SiF₂ adsorbed on Mo(110) with an O precoverage of 10.7 nm⁻², 1.12 nm² of surface per periodic cell by rev-vdW-DF2 (remark: this method missed its lab check on clean surfaces; the layer rearranges into a higher form than its reference, and a lower one may exist; the layer has a lower arrangement that the search missed) -> ΔE_ads (negative for stable adsorption) -1.74 eV, shift in adsorption energy vs. the clean surface (positive if weaker) 0.66 eV
atomic H adsorbed on bare α-quartz SiO2(0001), closed by siloxane bridges, θ = 0.70 nm⁻² by HSE06-D3//r2SCAN+rVV10 (remark: not checked against measurements) -> binding energy to the surface (negative if bound) -0.04 eV, adsorption energy relative to ½ H₂ 2.23 eV
HfCp(NMe2)3 adsorbed on β-Si3N4(0001) with 6.0 F and 6.0 NH per nm², coverage 0.67 per nm², intact by r2SCAN+rVV10 (remark: not checked against measurements) -> binding energy to the surface (negative if bound) -0.71 eV
RuCpEt(CO)2 adsorbed on Si(100)-(2×1), with one OH and one H on each dimer, and every OH on the same side of the row, associative (non-dissociative) adsorption at 0.85 nm⁻² by rev-vdW-DF2//r2SCAN+rVV10 (remark: not checked against measurements) -> binding energy to the surface (negative if bound) -0.61 eV